{"formula": "carborundum", "sg": "P3m1", "case": "-2% uniaxial deformation along [1-100]", "xc": "Vashishta (force field)", "E_strain [meV atom⁻¹]": 4.366, "axial stress under uniaxial loading (tensile positive) [GPa]": -6.735}
{"formula": "PtRuTa2", "sg": "Cmmm", "case": "+1.6% uniaxial deformation along [001]", "xc": "MACE-MPA-0 (machine-learned potential)", "remark": "doubtful", "E_strain [meV atom⁻¹]": 1.839, "axial stress under uniaxial loading (tensile positive) [GPa]": 2.314}
{"formula": "BaNbS3", "sg": "Pm-3m", "case": "+0.5% biaxial strain in the (001) plane", "xc": "PET-MAD-S 1.6 (machine-learned potential)", "E_strain [meV atom⁻¹]": 0.562, "direction-averaged in-plane stress σ_ip (positive for tension) [GPa]": 0.758}
{"formula": "Ag2InSeS2", "sg": "Cc", "case": "+3% biaxial strain in the (001) plane, other dimensions held", "xc": "r2SCAN", "E_strain [meV atom⁻¹]": 16.42, "direction-averaged in-plane stress σ_ip (positive for tension) [GPa]": 3.336}
{"formula": "chromium(III) nitride", "sg": "I4/mmm", "case": "(110)-plane biaxial strain: -1%", "xc": "PET-OMat-S (machine-learned potential)", "E_strain [meV atom⁻¹]": 2.869, "direction-averaged in-plane stress σ_ip (positive for tension) [GPa]": -5.729}
{"formula": "CaSb2Sc", "sg": "I4/mmm", "case": "+3.6% equibiaxial strain in (001), other strain components zero", "xc": "PET-OMat-S (machine-learned potential)", "E_strain [meV atom⁻¹]": 19.60, "direction-averaged in-plane stress σ_ip (positive for tension) [GPa]": 2.871}
{"formula": "La3Mg3PdPt2", "sg": "P-62m", "case": "(0001)-plane biaxial strain: +1%", "xc": "PET-OMat-S (machine-learned potential)", "E_strain [meV atom⁻¹]": 0.945, "direction-averaged in-plane stress σ_ip (positive for tension) [GPa]": 0.630}
{"formula": "CaIrPb2", "sg": "Cmcm", "case": "(001)-plane biaxial strain: +2%", "xc": "PET-OMAD-S (machine-learned potential)", "E_strain [meV atom⁻¹]": 3.769, "direction-averaged in-plane stress σ_ip (positive for tension) [GPa]": 1.188}